Relaxed structures from a DFT study of Fe on Ga's site near the interface of amorphous Al2O3 on amorphous InGa3Zn2O8

They can include metastable forms and reference structures, such as a clean host or a free molecule. Learned potentials proposed many of the starting structures, and made any amorphous part.

A periodic cell (Al52FeGa29In10O158Zn20, charge +1), relaxed in r2SCAN:
270
Lattice="11 0 0 0 11 0 0 0 25.3497" pbc="T T T"
Ga 8.361 3.901 0.23
O 7.861 9.374 0.229
O 0.28 9.904 0.285
In 2.513 3.899 0.433
Zn 7.548 0.325 0.709
Zn 3.601 0.673 0.679
O 5.605 7.192 0.732
Ga 9.582 9.089 0.927
Ga 5.539 5.231 0.964
Ga 3.439 7.339 1.004
O 5.785 3.188 1.209
O 3.681 5.465 1.163
O 8.944 5.462 1.157
In 10.978 6.189 1.244
O 1.514 7.724 1.198
O 8.972 2.82 1.618
O 2.986 2.285 1.677
Zn 10.919 2.871 1.69
O 3.291 10.1 1.731
O 0.359 0.99 1.763
Zn 1.44 9.698 1.9
O 8.978 10.551 2.139
O 6.263 0.347 2.185
O 0.778 4.465 2.327
O 9.862 7.795 2.33
Ga 6.028 2.092 2.622
O 6.001 5.501 2.806
Zn 8.299 6.399 2.764
O 3.928 7.814 2.788
O 7.256 7.987 3.124
Ga 10.286 0.38 3.151
Zn 8.676 3.675 3.278
Ga 5.617 7.277 3.341
Ga 2.81 2.004 3.457
Ga 3.853 9.857 3.451
In 7.282 10.006 3.465
O 0.373 9.832 3.602
O 4.635 2.54 3.868
Zn 4.761 4.573 3.906
O 0.94 6.718 3.888
O 7.264 2.449 3.955
Ga 10.704 8.074 3.963
O 2.869 0.339 4.139
Ga 1.255 4.811 4.078
O 10 1.847 4.286
O 8.72 5.237 4.311
Zn 2.789 7.131 4.32
O 5.417 9.758 4.405
O 1.742 2.942 4.583
O 3.098 5.206 4.69
O 8.638 10.674 4.94
O 2.949 8.901 5.054
Zn 1.599 10.331 5.119
Ga 8.304 1.519 5.217
O 5.157 7.206 5.176
Ga 5.481 2.446 5.561
O 5.893 4.256 5.632
O 10.061 8.021 5.66
Zn 10.71 2.903 5.844
O 0.518 4.7 5.83
Ga 4.622 8.838 5.975
O 6.646 1.148 6.132
In 7.811 4.978 6.211
Zn 4.809 5.842 6.431
O 8.758 2.868 6.504
In 2.444 3.873 6.526
Zn 10.736 6.323 6.586
O 4.036 2.428 6.74
In 9.107 9.57 6.695
O 0.583 10.317 6.708
O 4.542 10.416 7.013
O 7.089 9.144 7.233
O 0.958 2.466 7.439
Ga 6.32 10.802 7.393
O 9.173 5.763 7.492
O 1.293 7.065 7.505
Zn 1.565 0.624 7.7
O 6.318 5.983 7.672
O 3.633 5.092 7.777
O 4.227 8.012 7.813
Ga 0.847 8.773 7.777
O 8.824 0.255 8.065
Ga 4.441 1.902 8.446
In 8.037 2.214 8.48
O 10.114 8.93 8.53
Zn 2.86 6.719 8.648
O 6.118 1.151 8.713
Ga 3.872 9.748 8.691
In 6.204 7.799 8.791
O 3.139 0.715 8.88
O 2.047 9.457 8.947
Ga 5.481 4.803 8.974
O 7.156 3.982 9.127
Ga 0.369 2.714 9.207
Zn 8.822 5.127 9.258
O 9.661 3.222 9.542
O 0.235 0.857 9.716
O 4.51 3.271 9.672
O 5.498 9.674 9.651
O 1.617 3.929 9.829
Ga 9.586 10.899 9.759
Ga 9.549 7.891 9.94
O 5.02 6.257 10.049
O 7.83 7.274 9.995
Zn 1.892 0.014 10.33
O 10.205 6.24 10.301
Zn 6.313 0.222 10.561
O 8.217 0.99 10.559
O 2.329 6.881 10.712
Ga 3.084 3.31 10.818
O 9.758 9.458 11.029
In 0.804 5.363 11.207
O 3.005 9.816 11.32
O 2.449 1.718 11.505
In 9.146 2.602 11.656
Zn 7.67 6.309 11.7
Ga 4.191 6.423 11.68
Ga 2.171 8.353 11.936
O 3.472 4.658 12.042
O 5.338 0.989 12.076
O 10.987 3.515 12.075
O 8.189 4.521 12.127
O 5.98 7.12 12.403
Zn 3.651 0.2 12.511
O 10.266 1.027 12.812
Ga 1.043 1.528 12.763
Ga 9.828 9.161 12.872
O 3.425 7.494 13.034
O 8.391 7.883 13.007
O 0.58 8.319 12.974
O 0.688 5.636 13.293
Ga 6.172 1.927 13.373
O 1.94 0.027 13.483
O 8.02 2.142 13.582
Fe 6.728 8.205 13.576
O 5.982 3.726 13.658
Al 7.848 4.116 13.816
Zn 4.097 4.171 13.76
O 6.575 9.919 13.758
Al 0.168 4.052 13.851
O 1.38 2.762 14.027
Al 0.711 7.059 14.27
O 9.709 10.024 14.473
Ga 9.464 0.956 14.58
O 9.54 4.02 14.584
O 7.511 5.624 14.778
Al 3.708 7.52 14.849
O 4.226 5.742 15.017
O 5.52 1.354 15.071
O 5.856 7.633 15.054
O 3.418 9.329 15.094
Al 2.042 10.487 15.131
O 2.082 6.821 15.3
O 10.34 7.285 15.31
Al 6.483 10.849 15.298
O 3.328 3.451 15.496
Al 5.901 5.777 15.627
Al 8.787 6.503 15.738
Al 1.516 2.51 15.804
O 0.847 4.297 15.831
O 8.062 0.399 15.872
O 10.572 1.908 15.871
Al 2.54 5.137 15.855
O 2.353 0.962 16.033
Al 10.004 8.995 15.982
O 0.732 9.656 16.031
O 8.32 8.231 16.117
Al 4.824 2.7 16.151
Al 9.86 3.572 16.375
O 5.87 4.122 16.468
O 5.791 9.796 16.493
Al 4.122 9.377 16.742
Al 6.668 8.232 16.765
O 9.04 5.185 16.923
O 8.164 2.868 16.953
O 4.113 7.648 16.959
O 6.734 6.392 17.165
Al 7.383 4.41 17.372
Al 8.044 1.205 17.469
O 4.408 1.948 17.648
O 2.662 5.301 17.596
O 2.973 10.211 17.652
O 1.642 2.587 17.75
Al 1.226 9.637 17.769
Al 2.777 1.042 17.913
Al 2.954 6.976 18.131
O 10.286 9.13 18.085
O 10.416 3.483 18.184
O 1.5 7.967 18.22
O 6.624 0.606 18.323
Al 1.294 4.343 18.36
O 9.461 0.818 18.455
Al 0.018 1.816 18.524
O 6.941 8.547 18.485
O 0.999 0.233 18.567
O 0.222 5.741 18.573
Al 7.346 6.837 18.948
Al 9.565 5.072 18.951
Al 10.856 7.445 18.951
O 7.605 4.798 19.082
O 9.095 6.88 19.069
Al 5.234 1.565 19.209
Al 9.558 10.26 19.338
Al 6.471 10.066 19.421
O 4.802 9.364 19.627
O 3.491 0.959 19.663
O 3.56 6.8 19.757
O 6.066 2.916 20.126
O 1.981 4.254 20.072
O 6.053 6.448 20.097
O 0.57 1.917 20.235
O 8.071 10.113 20.229
Al 1.089 0.169 20.471
Al 6.23 4.705 20.538
O 5.803 0.468 20.621
Al 4.996 7.845 20.626
O 2.2 9.756 20.582
O 9.883 4.715 20.672
O 0.284 7.509 20.67
Al 3.877 10.488 20.671
Al 3.038 5.508 20.822
O 10.547 10.333 20.762
Al 1.397 3.04 21.253
O 4.462 4.606 21.388
Al 6.666 1.82 21.49
Al 0.136 5.841 21.543
Al 1.821 8.166 21.534
O 6.349 8.629 21.563
O 1.895 6.261 21.926
O 3.686 8.203 21.877
Al 7.713 9.592 21.893
O 8.347 2.355 21.971
O 7.278 4.886 22.034
Al 8.965 4.22 22.145
O 1.103 0.423 22.267
O 2.776 2.458 22.257
O 0.498 3.99 22.4
O 4.007 10.938 22.481
Al 10.723 10.193 22.589
Al 4.217 3.403 22.671
O 9.196 9.068 22.719
O 7.196 0.119 22.847
O 5.71 2.468 22.846
O 9.867 6.044 22.769
Al 2.575 0.831 23.048
O 0.913 8.844 23.037
O 5.084 6.395 23.425
Al 8.54 1.38 23.469
Al 6.657 5.77 23.451
Al 4.287 7.911 23.484
Al 5.466 10.81 23.526
Al 9.326 7.483 23.553
O 10.038 0.487 23.876
O 9.323 3.768 23.945
O 7.655 7.121 24.042
Al 0.09 3.975 24.078
O 5.465 9.144 24.132
O 4.105 3.495 24.431
O 2.961 8.021 24.641
O 2.158 0.556 24.702
Al 5.76 2.603 24.773
O 6.693 4.585 24.833
Al 1.134 8.397 24.785
O 5.177 0.868 24.904
O 7.586 1.925 24.872
O 0.971 5.176 25.002
O 10.343 7.711 24.993
O 0.563 2.604 25.091
Al 6.649 8.199 25.071
Al 0.45 0.758 25.238

A periodic cell (Al52FeGa29In10O158Zn20, charge -1, net moment 4 μB), relaxed in r2SCAN:
270
Lattice="11 0 0 0 11 0 0 0 25.3497" pbc="T T T"
Ga 8.36 3.898 0.225
O 7.863 9.369 0.222
O 0.281 9.896 0.275
In 2.504 3.894 0.432
Zn 7.569 0.328 0.715
Zn 3.602 0.67 0.682
O 5.612 7.184 0.744
Ga 9.58 9.082 0.925
Ga 5.535 5.226 0.96
Ga 3.42 7.331 1.009
O 5.776 3.184 1.203
O 3.676 5.46 1.154
O 8.938 5.456 1.155
O 1.501 7.718 1.197
In 10.972 6.179 1.254
O 8.972 2.812 1.604
O 2.981 2.282 1.673
Zn 10.917 2.855 1.695
O 3.285 10.092 1.721
O 0.35 0.973 1.759
Zn 1.431 9.705 1.901
O 8.977 10.548 2.128
O 6.265 0.342 2.172
O 0.78 4.45 2.318
O 9.853 7.788 2.323
Ga 6.026 2.085 2.616
O 5.995 5.495 2.8
Zn 8.289 6.393 2.769
O 3.912 7.809 2.78
O 7.245 7.989 3.103
Ga 10.276 0.367 3.165
Zn 8.694 3.655 3.28
Ga 5.607 7.276 3.322
Ga 3.833 9.848 3.448
Ga 2.81 2.002 3.455
In 7.276 10.006 3.471
O 0.369 9.82 3.598
O 7.271 2.44 3.933
O 4.636 2.525 3.862
Zn 4.76 4.562 3.905
O 0.941 6.708 3.857
Ga 10.698 8.06 3.959
O 2.842 0.331 4.12
Ga 1.256 4.802 4.074
O 9.998 1.865 4.266
O 8.713 5.228 4.298
Zn 2.782 7.128 4.338
O 5.404 9.763 4.39
O 1.743 2.94 4.574
O 3.095 5.203 4.669
O 8.667 10.676 4.912
O 2.941 8.909 5.038
Zn 1.588 10.34 5.139
Ga 8.301 1.514 5.207
O 5.141 7.217 5.153
Ga 5.475 2.437 5.566
O 5.893 4.248 5.614
O 10.011 7.979 5.627
O 0.51 4.694 5.818
Zn 10.695 2.9 5.864
Ga 4.615 8.851 5.976
O 6.642 1.128 6.102
In 7.805 4.981 6.208
Zn 4.799 5.848 6.399
O 8.745 2.857 6.491
In 2.428 3.854 6.535
Zn 10.741 6.323 6.599
O 4.034 2.425 6.733
In 9.118 9.563 6.69
O 0.528 10.279 6.691
O 4.527 10.45 6.991
O 7.075 9.155 7.187
O 0.944 2.448 7.432
O 1.35 7.046 7.445
Ga 6.307 10.806 7.397
O 9.19 5.713 7.488
O 6.31 6.008 7.636
O 3.64 5.085 7.736
Zn 1.48 0.569 7.779
O 4.21 8.049 7.782
Ga 0.844 8.726 7.777
O 8.839 0.246 8.074
Ga 4.433 1.917 8.45
In 8.031 2.221 8.477
O 10.1 8.813 8.463
O 6.12 1.171 8.698
Zn 2.895 6.702 8.698
Ga 3.849 9.79 8.673
In 6.181 7.82 8.769
O 3.139 0.739 8.903
Ga 5.44 4.831 8.933
O 2.012 9.546 8.889
O 7.116 4 9.087
Ga 0.363 2.747 9.204
Zn 8.756 5.141 9.263
O 9.641 3.221 9.523
O 5.491 9.708 9.611
O 0.251 0.881 9.694
O 4.497 3.296 9.658
O 1.626 3.961 9.793
Ga 9.591 10.935 9.776
O 4.835 6.302 9.944
Ga 9.498 7.911 9.947
O 7.775 7.308 9.983
Zn 1.899 0.055 10.378
O 10.065 6.225 10.362
Zn 6.294 0.234 10.57
O 8.205 0.994 10.563
O 2.087 6.956 10.584
Ga 3.08 3.346 10.817
O 9.852 9.492 10.972
In 0.765 5.418 11.15
O 3.006 9.819 11.309
O 2.446 1.761 11.525
In 9.145 2.575 11.658
Ga 4.485 6.323 11.766
Zn 7.879 6.301 11.771
Ga 2.229 8.291 11.877
O 5.31 1.043 12.043
O 0.007 3.529 11.974
O 3.518 4.666 12.043
O 8.243 4.436 12.158
Zn 3.685 0.17 12.521
O 6.105 6.755 12.462
O 10.312 1.088 12.825
Ga 1.089 1.57 12.814
Ga 9.903 9.112 12.83
O 3.533 7.471 12.941
O 8.583 7.841 12.895
O 0.688 8.351 13.002
O 0.635 5.655 13.275
Ga 6.213 1.792 13.428
Fe 6.739 8.327 13.446
O 1.987 0.084 13.51
O 8.054 2.096 13.648
O 6.007 3.624 13.662
Al 0.075 4.063 13.688
Zn 4.147 4.12 13.759
Al 7.825 4.071 13.838
O 6.623 10.173 13.796
O 1.308 2.864 14.075
Al 0.735 7.069 14.268
O 9.742 10.034 14.422
Ga 9.463 0.946 14.591
O 9.568 4.03 14.597
O 7.521 5.589 14.802
Al 3.795 7.507 14.774
O 4.229 5.7 14.994
O 5.75 7.634 15.105
O 3.393 9.302 15.085
Al 2.037 10.483 15.143
O 5.545 1.386 15.166
O 2.134 6.808 15.252
O 10.364 7.295 15.319
Al 6.521 10.883 15.365
O 3.319 3.437 15.511
Al 5.899 5.823 15.606
Al 8.796 6.51 15.715
Al 1.497 2.527 15.846
O 10.579 1.912 15.902
Al 2.595 5.147 15.877
Al 9.979 9.01 15.926
O 8.129 0.37 15.956
O 2.333 0.968 16.042
O 0.709 9.672 16.044
O 0.892 4.297 16.118
O 8.31 8.23 16.097
Al 4.829 2.725 16.18
Al 9.893 3.59 16.391
O 5.856 4.154 16.482
O 5.772 9.828 16.529
Al 6.62 8.228 16.712
Al 4.109 9.364 16.724
O 8.168 2.896 16.946
O 9.066 5.205 16.928
O 4.132 7.669 17.061
O 6.761 6.389 17.168
Al 7.388 4.451 17.345
Al 8.074 1.243 17.496
O 2.721 5.33 17.625
O 2.964 10.211 17.645
O 4.393 1.972 17.676
O 1.64 2.544 17.81
Al 1.208 9.635 17.777
Al 2.775 1.037 17.921
O 10.283 9.132 18.127
O 10.399 3.476 18.219
Al 1.265 4.364 18.227
Al 2.962 6.999 18.171
O 1.494 7.972 18.238
O 6.633 0.644 18.332
O 6.937 8.563 18.447
O 9.456 0.839 18.52
O 0.987 0.214 18.604
Al 0.026 1.821 18.56
O 0.21 5.756 18.576
Al 7.342 6.863 18.917
Al 9.56 5.074 18.952
Al 10.844 7.455 18.955
O 7.603 4.794 19.076
O 9.085 6.885 19.098
Al 5.229 1.577 19.217
Al 6.476 10.084 19.364
Al 9.549 10.257 19.358
O 3.499 0.943 19.677
O 4.836 9.367 19.68
O 3.546 6.83 19.808
O 1.954 4.268 20.038
O 6.056 2.933 20.131
O 6.054 6.461 20.08
O 8.047 10.072 20.234
O 0.559 1.897 20.277
Al 1.077 0.152 20.491
Al 6.243 4.721 20.51
O 5.82 0.485 20.628
O 2.201 9.747 20.6
O 9.874 4.713 20.678
O 0.285 7.506 20.679
Al 5.002 7.84 20.658
Al 3.876 10.483 20.686
Al 3.017 5.494 20.803
O 10.528 10.328 20.791
Al 1.399 3.061 21.225
O 4.454 4.615 21.382
Al 6.657 1.844 21.482
Al 0.136 5.836 21.533
Al 1.828 8.15 21.538
O 6.343 8.561 21.662
O 1.893 6.249 21.935
O 3.684 8.214 21.908
Al 7.696 9.566 21.9
O 8.337 2.349 21.979
O 7.272 4.891 22.029
Al 8.961 4.225 22.146
O 2.771 2.459 22.245
O 1.105 0.391 22.292
O 0.503 3.988 22.398
O 4.011 10.943 22.491
Al 10.718 10.173 22.603
Al 4.21 3.411 22.661
O 9.187 9.055 22.73
O 5.706 2.479 22.846
O 9.867 6.04 22.768
O 7.194 0.092 22.868
Al 2.574 0.838 23.049
O 0.906 8.82 23.044
Al 6.651 5.768 23.448
Al 8.523 1.353 23.463
O 5.074 6.383 23.455
Al 4.29 7.908 23.502
Al 5.466 10.799 23.537
Al 9.321 7.472 23.557
O 10.027 0.478 23.883
O 9.321 3.779 23.942
Al 0.088 3.974 24.072
O 7.654 7.106 24.058
O 5.449 9.145 24.174
O 4.093 3.493 24.424
O 2.955 8.011 24.649
O 2.159 0.568 24.706
Al 5.755 2.606 24.766
O 6.688 4.573 24.826
Al 1.127 8.383 24.787
O 5.17 0.874 24.901
O 7.582 1.92 24.866
O 0.966 5.174 25.002
O 10.337 7.7 24.996
O 0.553 2.601 25.087
Al 6.65 8.192 25.082
Al 0.446 0.754 25.234

A periodic cell (Al52FeGa29In10O158Zn20, charge +3, net moment 2 μB), relaxed in r2SCAN:
270
Lattice="11 0 0 0 11 0 0 0 25.3497" pbc="T T T"
O 7.917 9.363 0.247
Ga 8.388 3.871 0.266
O 0.36 9.925 0.325
In 2.593 3.892 0.42
Zn 7.629 0.331 0.626
Zn 3.687 0.661 0.71
O 5.681 7.158 0.724
Ga 9.657 9.098 0.914
Ga 5.598 5.209 0.973
O 8.999 5.451 1.075
Ga 3.484 7.32 1.052
O 5.873 3.183 1.216
O 3.739 5.45 1.195
In 0.025 6.197 1.2
O 1.573 7.734 1.238
O 9.087 2.758 1.573
O 3.056 2.285 1.681
Zn 0.022 2.9 1.709
O 0.478 1.016 1.835
O 3.337 10.118 1.784
Zn 1.494 9.694 1.966
O 6.334 0.342 2.083
O 9.08 10.554 2.12
O 0.81 4.53 2.321
O 9.9 7.773 2.291
Ga 6.029 2.046 2.621
Zn 8.349 6.35 2.704
O 6.013 5.453 2.841
O 3.996 7.811 2.814
O 7.302 7.934 3.138
Ga 10.357 0.377 3.175
Zn 8.752 3.461 3.283
In 7.348 9.976 3.318
Ga 2.759 1.939 3.436
Ga 5.664 7.224 3.365
Ga 3.874 9.885 3.506
O 0.416 9.822 3.67
Zn 4.715 4.476 3.836
O 4.612 2.456 3.861
Ga 10.713 8.079 3.923
O 7.245 2.372 3.979
O 1.012 6.783 3.97
Ga 1.27 4.876 4.066
O 2.796 0.308 4.208
O 8.769 5.112 4.177
O 9.922 1.801 4.31
O 5.509 9.915 4.346
Zn 2.865 7.178 4.382
O 1.715 2.98 4.5
O 3.134 5.22 4.714
O 8.568 10.607 4.933
O 3.158 8.914 5.12
O 5.258 7.247 5.223
Ga 8.191 1.408 5.291
Zn 1.669 10.147 5.268
O 9.853 7.914 5.499
Ga 5.378 2.328 5.586
O 5.793 4.169 5.647
Zn 10.64 2.923 5.752
O 0.465 4.709 5.791
Ga 4.979 9.009 5.913
In 7.735 4.856 5.962
O 6.554 1.112 6.259
Zn 4.722 5.8 6.327
O 8.675 2.834 6.51
In 2.374 3.796 6.458
Zn 10.598 6.322 6.45
In 8.791 9.306 6.56
O 3.888 2.316 6.708
O 0.616 10.069 6.846
O 6.761 8.948 7.018
O 4.559 10.281 7.231
O 0.875 2.447 7.305
O 8.916 5.845 7.253
O 1.031 7.13 7.493
Zn 1.349 0.594 7.639
O 3.503 5.073 7.706
Ga 6.356 10.742 7.714
O 6.044 5.928 7.755
O 8.328 0.106 7.967
Ga 0.505 8.714 8.126
Ga 4.202 1.728 8.409
In 7.838 2.273 8.449
Zn 2.583 6.618 8.454
O 9.638 8.888 8.499
O 3.947 7.992 8.617
O 2.91 0.464 8.848
O 5.939 1.284 8.821
In 6.059 7.746 8.78
Ga 5.21 4.697 8.911
Ga 0.164 2.639 9.035
Zn 8.735 5.169 8.991
Ga 3.945 9.78 9.087
O 10.973 0.777 9.249
O 6.992 4.045 9.323
O 9.527 3.323 9.401
O 4.22 3.196 9.544
O 5.848 9.816 9.541
Ga 9.381 10.776 9.538
O 1.435 3.715 9.824
O 1.025 9.149 9.823
O 10.052 6.274 10.039
O 7.546 7.134 10.074
Ga 9.207 7.877 10.072
Zn 1.556 0.044 10.415
O 8.204 1.073 10.406
O 5.128 5.867 10.449
O 2.074 6.512 10.435
Zn 6.352 0.361 10.658
Ga 2.918 3.136 10.831
O 3.229 9.724 10.922
In 0.409 5.143 11.008
Zn 6.981 5.479 10.987
O 9.318 9.494 10.99
Ga 1.977 8.317 11.228
Ga 3.609 6.059 11.428
O 2.589 1.497 11.472
In 8.932 2.619 11.567
O 0.172 0.317 11.955
O 10.764 3.329 12.009
O 3.293 4.386 12.138
O 8.148 4.538 12.096
O 5.474 0.879 12.264
Ga 10.38 9.783 12.499
Zn 4.024 10.596 12.494
O 3.135 7.432 12.556
O 0.592 8.329 12.625
Ga 1.498 1.158 12.912
O 5.246 8.896 12.905
O 0.498 5.485 13.07
O 7.881 8.493 13.156
O 8.253 1.655 13.456
Ga 6.35 1.679 13.657
O 6.236 3.566 13.686
Al 0.018 3.89 13.707
Zn 4.447 4.306 13.704
O 2.438 10.774 13.657
Al 7.812 4.428 13.824
Al 0.669 7.001 13.857
Fe 6.556 8.989 13.862
O 1.119 2.501 14.025
O 9.863 10.247 14.242
Al 3.556 7.467 14.273
O 4.685 6.135 14.45
O 9.41 3.945 14.515
O 6.614 10.538 14.454
Ga 9.273 0.947 14.847
O 7.522 5.865 14.815
O 2.075 6.632 14.91
O 10.322 7.349 14.915
O 3.531 9.003 15.143
O 3.397 3.769 15.328
O 6.231 8.062 15.275
O 5.561 1.668 15.396
Al 2.339 10.377 15.395
Al 10.176 9.054 15.54
O 0.681 4.212 15.69
Al 1.264 2.393 15.822
Al 2.259 5.082 15.775
Al 5.858 6.224 15.772
Al 8.837 6.685 15.753
O 2.358 1.046 16.021
O 10.464 1.911 15.99
O 0.767 9.646 16.036
O 8.168 0.436 16.233
Al 6.367 0.366 16.295
Al 4.763 3.071 16.267
Al 9.863 3.705 16.349
O 8.677 8.448 16.264
O 5.815 4.508 16.541
Al 4.227 9.036 16.8
O 8.182 3.081 16.899
O 9.177 5.34 16.866
Al 7.047 8.533 16.947
O 5.777 9.838 16.89
O 4.349 7.319 17.084
O 7.019 6.644 17.189
Al 7.441 4.654 17.301
O 2.984 10.146 17.333
O 2.548 5.257 17.49
Al 8.221 1.516 17.662
O 4.276 2.241 17.718
O 1.582 2.628 17.717
Al 1.213 9.598 17.825
Al 2.782 1.091 17.872
O 6.563 1.07 18.01
O 10.414 3.537 18.211
Al 3.017 6.837 18.151
O 1.634 7.924 18.197
O 1.119 0.269 18.547
Al 1.304 4.336 18.452
O 10.505 9.175 18.46
Al 0.075 1.862 18.581
O 9.524 0.93 18.656
O 0.3 5.767 18.677
O 7.187 8.635 18.683
Al 9.634 5.11 19.009
Al 7.465 6.877 19.048
O 7.674 4.865 19.052
Al 10.947 7.486 19.07
Al 5.249 1.654 19.169
O 9.198 6.894 19.19
Al 9.614 10.319 19.484
O 3.543 0.888 19.568
O 4.769 9.243 19.618
O 3.589 6.695 19.791
Al 6.486 9.801 19.851
O 2.063 4.217 20.108
O 6.116 6.452 20.131
O 6.151 2.896 20.177
O 0.668 1.927 20.255
O 8.137 10.289 20.375
Al 1.155 0.175 20.497
O 5.848 0.44 20.463
Al 6.29 4.683 20.552
Al 4.955 7.748 20.634
O 2.229 9.733 20.582
Al 3.901 10.46 20.618
O 9.965 4.711 20.712
O 0.359 7.487 20.791
Al 3.085 5.458 20.903
O 10.606 10.418 20.891
Al 1.499 3.002 21.304
O 4.545 4.598 21.407
O 6.441 8.752 21.407
Al 6.76 1.704 21.529
Al 0.22 5.803 21.618
Al 1.871 8.166 21.604
O 8.436 2.368 21.944
O 3.732 8.177 21.912
O 7.355 4.896 22.035
O 1.971 6.227 22.013
Al 7.823 9.666 22.016
Al 9.014 4.206 22.121
O 1.217 0.471 22.291
O 2.897 2.449 22.272
O 0.595 3.965 22.424
O 4.085 10.921 22.43
Al 4.327 3.396 22.682
Al 10.822 10.26 22.671
O 7.143 0.148 22.798
O 5.798 2.456 22.849
O 9.286 9.088 22.806
O 9.937 5.958 22.868
Al 2.692 0.829 23.072
O 1.012 8.896 23.093
O 5.168 6.404 23.378
Al 6.731 5.765 23.455
Al 4.335 7.89 23.521
Al 5.507 10.803 23.523
Al 8.841 1.736 23.564
Al 9.409 7.464 23.572
O 10.156 0.573 23.941
O 9.412 3.578 23.93
O 7.72 7.137 24.013
Al 0.178 3.973 24.093
O 5.548 9.12 24.098
O 4.199 3.514 24.44
O 2.255 0.544 24.722
O 3.036 8.016 24.69
Al 5.827 2.587 24.764
O 6.767 4.582 24.827
Al 1.22 8.428 24.828
O 5.213 0.866 24.89
O 7.643 1.952 24.867
O 1.049 5.187 24.992
O 10.433 7.725 24.995
O 0.685 2.623 25.128
Al 6.714 8.185 25.075
Al 0.569 0.776 25.296
